DD-PBE0 on HSE06 geometries run on Si (elemental silicon), complex formed by interstitial hydrogen and silver on a lattice site, charge +1, spin 1/2, about C1 symmetry, nucleus: Ag with 1 H at 1.77 Å and 4 Si at 2.40 to 2.77 Å, part of the defect, 2.52 Å from the atom with the most spin finished: Voronoi atomic spin population ρ = 0.122 electrons
DD-PBE0 on HSE06 geometries run on monoclinic hafnium dioxide (P2_1/c, No. 14), complex formed by an oxygen-site vacancy and substitutional magnesium on the hafnium site, charge +1, spin 1/2, on the O site with 3 Hf at a mean 2.08 Å, about C1 symmetry, nucleus: Hf with 7 O at 2.02 to 2.24 Å, 2.18 Å from the atom with the most spin (remark: this charge is never the stable one) finished: Voronoi atomic spin population ρ = -0.010 electrons
PBEsol on HSE06 geometries run on β-trisilicon tetranitride, interstitial gold, charge 0, spin 1/2, about C3h symmetry, nucleus: Si with 4 N at 1.73 to 1.77 Å, 2.7 Å from the atom with the most spin, mean of 3 alike finished: Voronoi atomic spin population ρ = 0.012 electrons
PBEsol on HSE06 geometries run on 3C-carborundum, interstitial nitrogen, 3C polytype, charge 0, spin 1/2, about C2v symmetry, nucleus: Si with 4 C at 1.85 to 1.89 Å, 4.41 Å from the atom with the most spin, mean of 4 alike finished: Voronoi atomic spin population ρ = 0.007 electrons
PBEsol on HSE06 geometries run on rutile SnO2 (P42/mnm), C on O's site, charge -1, spin 1/2, about C2v symmetry, nucleus: Sn with 5 O at 2.06 to 2.12 Å and 1 C at 2.08 Å, 2.08 Å from the atom with the most spin, mean of 3 alike finished: Voronoi atomic spin population ρ = 0.003 electrons
r2SCAN on HSE06 geometries run on α-quartz SiO2 (P3221), Ag on Si's site, charge 0, spin 1/2, about C2 symmetry, nucleus: Si with 4 O at 1.61 to 1.62 Å, 4.13 Å from the atom with the most spin, mean of 2 alike (remark: HSE06, which gave the structure, may spread the hole too far) finished: Voronoi atomic spin population ρ = 0.001 electrons
DD-PBE0 on HSE06 geometries run on sinoite (disilicon dinitride oxide), complex formed by an oxygen-site vacancy and substitutional carbon on the nitrogen site, charge +2, spin 1/2, about C1 symmetry, nucleus: Si with 1 O at 1.62 Å and 3 N at 1.71 to 1.74 Å, 4.46 Å from the atom with the most spin finished: Voronoi atomic spin population ρ = 0.003 electrons
r2SCAN on HSE06 geometries run on monoclinic ZrO2 (P21/c), Sn on Zr's site, charge +1, spin 1/2, about C1 symmetry, nucleus: Sn with 7 O at 2.03 to 2.41 Å, part of the defect, 2.17 Å from the atom with the most spin finished: Voronoi atomic spin population ρ = -0.006 electrons